According to ωB97M(2) with measured sublimation enthalpies, the reaction Mo((CH3)3CN)2(N(CH3)2)2(g) → Mo(s) + 2 CH3C(CH2)CH3(g) + 4 HCN(g) + 5 H2(g) (remark: the same calculation in ωB97M-V missed its lab check) has a ΔHr at 298 K of 6.50 eV. At the ωB97M(2) with measured sublimation enthalpies level, the reaction Ru(C6H6)(tmm)(g) + 8 N2O(g) → Ru(s) + C6H6(g) + 4 CO2(g) + 3 H2(g) + 8 N2(g) (tmm: trimethylenemethane) (remark: the same calculation in ωB97M-V missed its lab check) shows a ΔHr at 298 K of -24.82 eV.